Simulation summary

Q: What does DFT-LDA give for Sn2GeSi [P3m1] (-0.75% biaxial strain in the (0001) plane)?
A: The average volume per atom is 26.2 A^3/atom.